Simulation summary

InGaZnO4 (amorphous), O atom (bonded to 2 Ga and 1 Zn at 1.86 to 2.05 Å), quenched, defect-free, sample ID 1 by LAK on r2SCAN geometries (remark: such values missed their lab check; a learned potential made the glass) -> electric quadrupole coupling constant C_Q of the O-17 nucleus 4.94 MHz